Calculated properties

[r2SCAN with a full core hole] a-GaZnO (Ga:Zn = 2:1), O atom (neighbours Ga at 1.82 Å (which has 4 O), Ga at 1.83 Å (4 O), Zn at 2.03 Å (4 O)), defect-free, melt-quenched sample 3, broadened by 1 eV, energy scale aligned to the experimental peak of ZnO (remark: not checked against measurements; a learned potential made the glass): maximum cross-section σ_max of the 1st of 4 O K-edge absorption peaks = 1.00 Mb, σ_peak (O K-edge, 2nd of 4 peaks) = 0.97 Mb, σ_abs at the 3rd of 4 O K-edge peaks = 0.65 Mb, O K-edge NEXAFS peak height (absolute cross section, 4th of 4 peaks) = 0.43 Mb